DFT results

crystal  system  functional  remark  log10 of the net turnover frequency in s⁻¹ at 150 °C, neglecting competing reactions  log10 of the net turnover frequency in s⁻¹ at 250 °C, neglecting competing reactions  log10 of the net turnover frequency in s⁻¹ at 350 °C, neglecting competing reactions
amorphous SiO2 with 4.1 OH/nm²  reaction Ru(PhEt)(Et-chd) → Ru(PhEt)* + Et-chd (Ru(PhEt)(Et-chd) = (1-ethyl-1,4-cyclohexadiene)(ethylbenzene)ruthenium) at a full inhibitor layer of butylphosphonic acid (bound by BuPO3H2 + OH* → PC4H10O3* + H2O; 3.4 per nm²), less one molecule per cell,, 1.45 nm² supercell, gas pressure 10 Pa  transition-state theory on r2SCAN+rVV10  not checked against measurements; from a constrained structure, not a true saddle; one patch of a glass that a learned potential made; the constraint may raise the top; the separated products may be too high; the slab has a lower form; the true top may be higher; with estimated vibrations  -29.2  -24.0  -20.5
amorphous Si3N4, surface groups: 4.3 NH2/nm² + 4.3 NH/nm²  reaction [C2H2O2]H* + RuO4 → [C2H2O2]ORuO2(OH)* at a full inhibitor layer of acetic acid (bound by AcOH + NH2* → C2H3O2* + NH3; 4.3 per nm²), less one molecule per cell,, 1.16 nm² supercell, gas pressure 10 Pa  transition-state theory on optB88-vdW//r2SCAN+rVV10  not checked against measurements; its edge-sharing tetrahedra may be unusually reactive; one patch of a glass that a learned potential made; the slab has a lower form; with estimated vibrations  -6.6  -5.5  -6.2